First-principles data

BaAu3Ga2 (space group P6/mmm), neutral H interstitial, 36-atom cell by DFT (r2SCAN) => largest shift of a host atom 0.116 Å
K₄BeP₂ (space group R-3m, rhombohedral), (11-20)-oriented surface, 8.3 Å thick film by WC => ionization potential 2.65 eV
Ag₁₂Ga₃Sn (space group P4/mmm, tetragonal), lithium on the gallium site (LiGa) (site 2 of 2), 1 out of 6 by DFT (r2SCAN) => mean distance from the doped site to its 12 nearest neighbours 2.888 Å, change in volume per atom -0.218 %
Fe₅Si (space group Cmmm, orthorhombic), (010)-oriented surface, 11.8 Å thick film by DFT (PBEsol) => net magnetic moment 1.51 μB per atom
InS (indium(II) sulfide) (space group Pnnm, orthorhombic), zinc on the sulfur site (ZnS), 1 out of 16 by DFT (r2SCAN) => calculated gap between filled and empty levels 0.000 eV
Ga₄N₃P (space group Pm, monoclinic), oxygen on the nitrogen site (ON) (site 3 of 3), 1 out of 12 by DFT (PBEsol) => substitution energy -1.31 eV
Ni₅GeAs₂, (001)-oriented slab, around 11 Å in thickness, indices relative to the ordered structure's axes, outermost As exchanged for Sb by OFR2 => work function 4.55 eV
Sc2Ir (space group Fd-3m) by SevenNet-l3i5 (machine-learned potential) => formation energy -0.77 eV per atom
BaAu₅ (space group P6/mmm, hexagonal), (10-10)-oriented surface, 4.0 Å thick film by rev-vdW-DF2 (remark: doubtful) => density of states within about 0.2 eV of the Fermi level 0.372 states/eV per atom
PbCO2Cl (space group C2/m), (110) surface, 4.1 Å film by hybrid DFT (HSE06) => ionization potential 7.68 eV
Fe₄Pd₄Ni₅ (space group I4/m, tetragonal), (100)-oriented surface, 14.0 Å thick film by DFT (r2SCAN) (remark: doubtful: it includes the strain energy of another functional's geometry) => surface energy 2.02 J/m²
Co₄Ni₅ (space group I4/mmm, tetragonal), (100)-oriented surface, 14.7 Å thick film by MACE-MPA-0 (machine-learned potential) => surface energy 2.69 J/m²
NaZr₂VF₁₁ (space group C2/m, monoclinic), sulfur on the fluorine site (S_F) (site 4 of 5), 1 out of 22 by LC-ωPBE (remark: doubtful) => calculated widest gap near the Fermi level 4.690 eV
CaZrMn4Si4 (space group P4/mmm) by hybrid DFT (HSE06) => density of states within about 0.4 eV of the Fermi level 0.379 states/eV per atom, spin polarisation near the Fermi level -12.54 %, largest spin moment on one atom 3.549 μB
Y₆C₂NTe₃ (space group C2/m, monoclinic), (010)-oriented surface, 5.6 Å thick film by SOGGA => work function 3.29 eV
V₄Cr₃Ir (space group P4/mmm, tetragonal), hafnium on the vanadium site (Hf_V), 1 out of 16 by hybrid DFT (HSE06) => density of states within about 0.4 eV of the Fermi level 0.464 states/eV per atom
double perovskite Y₂CoMnO₆, (010)-oriented surface, 5.6 Å thick film by r²SCAN+rVV10 => largest spin moment on one atom 3.200 μB
InGa2N2As (space group P3m1), neutral As vacancy, 24-atom cell by hybrid DFT (HSE06) => density of states within about 0.4 eV of the Fermi level 0.147 states/eV per atom
InGaZnO₄ (indium gallium zinc oxide) (space group R3m, rhombohedral), thallium on the zinc site (TlZn), 1 out of 4 by DFT (r2SCAN) => lattice constant a 3.335 Å, lattice constant c 26.39 Å, mean distance from the doped site to its 4 nearest neighbours 2.219 Å, change in volume per atom 3.949 %
SnTeS₄ (space group C2/m, monoclinic), nanosheet, 1L nanosheet by rVV10 => mean electron effective mass 0.46 electron masses
TiMo₂NbSe₈ (space group Pmm2, orthorhombic), neutral selenium monovacancy (VSe) (next to 2 Mo and 1 Ti), calculated in a cell of 24 atoms by hybrid DFT (HSE06) => density of states within about 0.4 eV of the Fermi level 0.293 states/eV per atom
YSc2InN4 (space group Pmmm), neutral N interstitial, 32-atom cell by DFT (r2SCAN) => calculated gap between filled and empty levels 0.177 eV
Fr₂TaCl₆ (space group Fm-3m, cubic), bromine on the chlorine site (BrCl), 1 out of 24 by r²SCAN+SOC => density of states within about 0.4 eV of the Fermi level 0.691 states/eV per atom
Pt₆Ga₈Si (space group R-3, rhombohedral), (0001)-oriented surface, 10.5 Å thick film by r²SCAN+SOC => density of states within about 0.2 eV of the Fermi level 0.283 states/eV per atom